RPBE ΔSCF on r²SCAN+rVV10 geometries run on uncovered (111) face of iridium, surface Ir atom (bonded to 9 Ir, and to C of the adsorbate; 0.2 Å above the adsorbate-free surface's top heavy atom; one of 3 alike) beside intact adsorbed Co(CO)3(NO), coverage 0.98 per nm² (remark: its lab check passed, but had no case like this; at best metastable, as a reacted form is lower) finished: Ir 4f7/2 core-level binding energy relative to EF (calibrated against one experimental peak) = 60.85 eV, ΔEB(Ir 4f7/2) relative to the substrate line = 0.04 eV